When tetragonal AuO [P4$_2$/mmc] is calculated with r²SCAN, the basal-plane ρλ is 19.68 10⁻¹⁶ Ω m² and the ρ$_{0λ}$ along c is 17.06 10⁻¹⁶ Ω m².
We ran r²SCAN on trigonal TiScN [P3m1] and found that its basal-plane ρλ is 13.28 10⁻¹⁶ Ω m² and its ρ$_{0λ}$ along c is 22.72 10⁻¹⁶ Ω m².
We ran r²SCAN on tetragonal SnZrHf [I4mm] and found that its basal-plane ρλ is 42.04 10⁻¹⁶ Ω m² and its ρ$_{0λ}$ along c is 19.81 10⁻¹⁶ Ω m².
We ran PBEsol on rhombohedral Mo$_2$WV$_2$ [R$\bar{3}$m] and found that its basal-plane ρλ is 7.471 10⁻¹⁶ Ω m², its ρ$_{0λ}$ along c is 7.799 10⁻¹⁶ Ω m², its ν$_H$ is 0.326, its longitudinal wave speed c$_L$ in a polycrystal is 5.961 km/s, its polycrystalline shear wave velocity is 3.032 km/s and its elastic Debye temperature θ$_D$ is 416.0 K.
When WPt2Cu [P4/mmm] is calculated with r²SCAN, the basal-plane ρλ is 9.891 10⁻¹⁶ Ω m² and the ρ$_{0λ}$ along c is 11.31 10⁻¹⁶ Ω m².
We ran r²SCAN on tetragonal Zn$_2$AgMg [P4/mmm] (on the lattice of MgPdZn2) (remark: doubtful) and found that its basal-plane ρλ is 7.930 10⁻¹⁶ Ω m².
When cubic NiSi$_2$ [Fm$\bar{3}$m] (+3.6% biaxial strain in the (111) plane, other dimensions held) is calculated with LDA, the basal-plane ρλ is 11.14 10⁻¹⁶ Ω m², the ρ$_{0λ}$ along c is 13.11 10⁻¹⁶ Ω m², the total energy per atom referenced to zero strain is 36.10 meV atom⁻¹ and the average in-plane stress (tensile positive) is 11.60 GPa.
When tetragonal AgMgSr$_2$ [P4mm] is calculated with r²SCAN, the basal-plane ρλ is 23.47 10⁻¹⁶ Ω m² and the ρ$_{0λ}$ along c is 18.81 10⁻¹⁶ Ω m².
When NbRhCu [I4mm] is calculated with r²SCAN, the basal-plane ρλ is 12.84 10⁻¹⁶ Ω m² and the ρ$_{0λ}$ along c is 12.68 10⁻¹⁶ Ω m².
When tetragonal HfScY [I4mm] is calculated with r²SCAN, the basal-plane ρλ is 10.66 10⁻¹⁶ Ω m² and the ρ$_{0λ}$ along c is 27.89 10⁻¹⁶ Ω m².
When tetragonal AgRuTiY [P4mm] is calculated with PBEsol, the basal-plane ρλ is 10.34 10⁻¹⁶ Ω m², the ρ$_{0λ}$ along c is 13.10 10⁻¹⁶ Ω m², the ν$_H$ is 0.341, the longitudinal wave speed c$_L$ in a polycrystal is 4.724 km/s, the polycrystalline shear wave velocity is 2.319 km/s and the elastic Debye temperature θ$_D$ is 295.4 K.
We ran r²SCAN on tetragonal ZnIn [I4$_1$/amd] and found that its basal-plane ρλ is 7.075 10⁻¹⁶ Ω m² and its ρ$_{0λ}$ along c is 5.622 10⁻¹⁶ Ω m².
We ran LDA on tetragonal Al$_2$ZrSi [I4/mmm] and found that its basal-plane ρλ is 13.81 10⁻¹⁶ Ω m² and its ρ$_{0λ}$ along c is 10.36 10⁻¹⁶ Ω m².
We ran PBEsol on tetragonal CuTiGe [P4/nmm] and found that its basal-plane ρλ is 14.02 10⁻¹⁶ Ω m², its ρ$_{0λ}$ along c is 11.24 10⁻¹⁶ Ω m², its ν$_H$ is 0.284, its longitudinal wave speed c$_L$ in a polycrystal is 5.922 km/s, its polycrystalline shear wave velocity is 3.252 km/s and its elastic Debye temperature θ$_D$ is 445.9 K.
We ran r²SCAN on D022 Ni$_3$V and found that its basal-plane ρλ is 12.54 10⁻¹⁶ Ω m² and its ρ$_{0λ}$ along c is 11.46 10⁻¹⁶ Ω m².
We ran PBEsol on Ag2LaInSi [I4mm] and found that its basal-plane ρλ is 19.05 10⁻¹⁶ Ω m², its ρ$_{0λ}$ along c is 12.01 10⁻¹⁶ Ω m², its ν$_H$ is 0.309, its longitudinal wave speed c$_L$ in a polycrystal is 4.231 km/s, its polycrystalline shear wave velocity is 2.222 km/s and its elastic Debye temperature θ$_D$ is 266.6 K.
When fcc Pt (+0.75% biaxial strain in the (111) plane) is calculated with PBEsol, the basal-plane ρλ is 3.616 10⁻¹⁶ Ω m², the ρ$_{0λ}$ along c is 3.277 10⁻¹⁶ Ω m², the total energy per atom referenced to zero strain is 1.681 meV atom⁻¹ and the average in-plane stress (tensile positive) is 2.457 GPa.
We ran r²SCAN on hexagonal MgPdSr [P$\bar{6}$m2] (on the lattice of SrPdIn) and found that its basal-plane ρλ is 14.76 10⁻¹⁶ Ω m² and its ρ$_{0λ}$ along c is 23.29 10⁻¹⁶ Ω m².
We ran PBEsol on tetragonal CuRhTiSi$_2$ [I$\bar{4}$m2] and found that its basal-plane ρλ is 19.79 10⁻¹⁶ Ω m², its ρ$_{0λ}$ along c is 23.28 10⁻¹⁶ Ω m² and its ν$_H$ is 0.393.
When tetragonal AgMgSrSi$_2$ [I$\bar{4}$m2] is calculated with PBEsol, the basal-plane ρλ is 21.73 10⁻¹⁶ Ω m², the ρ$_{0λ}$ along c is 23.33 10⁻¹⁶ Ω m², the ν$_H$ is 0.210, the longitudinal wave speed c$_L$ in a polycrystal is 5.425 km/s, the polycrystalline shear wave velocity is 3.285 km/s and the elastic Debye temperature θ$_D$ is 395.4 K.
We ran r²SCAN on CaAu2Si [R-3m] and found that its basal-plane ρλ is 8.394 10⁻¹⁶ Ω m² and its ρ$_{0λ}$ along c is 55.68 10⁻¹⁶ Ω m².
When tetragonal ZnCuPt [I4mm] is calculated with r²SCAN, the basal-plane ρλ is 11.40 10⁻¹⁶ Ω m² and the ρ$_{0λ}$ along c is 10.06 10⁻¹⁶ Ω m².
We ran r²SCAN on tetragonal Al$_2$ZnTa [I4/mmm] and found that its basal-plane ρλ is 14.67 10⁻¹⁶ Ω m² and its ρ$_{0λ}$ along c is 16.16 10⁻¹⁶ Ω m².
We ran r²SCAN on Mg2GaSn [I4/mmm] (on the lattice of Mg2AlSn) and found that its basal-plane ρλ is 7.331 10⁻¹⁶ Ω m² and its ρ$_{0λ}$ along c is 9.463 10⁻¹⁶ Ω m².
When CaCu2Zn2B [P4/mmm] is calculated with PBEsol, the basal-plane ρλ is 12.71 10⁻¹⁶ Ω m², the ρ$_{0λ}$ along c is 32.93 10⁻¹⁶ Ω m², the ν$_H$ is 0.276, the longitudinal wave speed c$_L$ in a polycrystal is 5.365 km/s, the polycrystalline shear wave velocity is 2.985 km/s and the elastic Debye temperature θ$_D$ is 404.0 K.
We ran PBEsol on trigonal AuB [P$\bar{3}$m1] and found that its basal-plane ρλ is 7.471 10⁻¹⁶ Ω m² and its ρ$_{0λ}$ along c is 8.681 10⁻¹⁶ Ω m².
When rhombohedral Zn$_2$AuBa [R3m] is calculated with r²SCAN, the basal-plane ρλ is 12.25 10⁻¹⁶ Ω m² and the ρ$_{0λ}$ along c is 36.59 10⁻¹⁶ Ω m².
We ran r²SCAN on trigonal NbTaTi [P3m1] and found that its basal-plane ρλ is 8.070 10⁻¹⁶ Ω m² and its ρ$_{0λ}$ along c is 5.678 10⁻¹⁶ Ω m².
We ran PBEsol on MgSc2ZrO [P4/mmm] and found that its basal-plane ρλ is 16.88 10⁻¹⁶ Ω m², its ρ$_{0λ}$ along c is 12.12 10⁻¹⁶ Ω m², its ν$_H$ is 0.240, its longitudinal wave speed c$_L$ in a polycrystal is 6.700 km/s, its polycrystalline shear wave velocity is 3.919 km/s and its elastic Debye temperature θ$_D$ is 498.7 K.
When trigonal Y$_3$Sb$_2$S [P$\bar{3}$m1] is calculated with PBEsol, the basal-plane ρλ is 22.76 10⁻¹⁶ Ω m², the ρ$_{0λ}$ along c is 48.34 10⁻¹⁶ Ω m², the ν$_H$ is 0.253, the longitudinal wave speed c$_L$ in a polycrystal is 4.768 km/s, the polycrystalline shear wave velocity is 2.742 km/s and the elastic Debye temperature θ$_D$ is 307.1 K.
We ran PBEsol on tetragonal Ga$_2$CuPd [P4/mmm] and found that its basal-plane ρλ is 10.50 10⁻¹⁶ Ω m² and its ρ$_{0λ}$ along c is 10.33 10⁻¹⁶ Ω m².
We ran PBEsol on hexagonal AuLaGe [P$\bar{6}$m2] and found that its basal-plane ρλ is 24.12 10⁻¹⁶ Ω m² and its ρ$_{0λ}$ along c is 12.92 10⁻¹⁶ Ω m².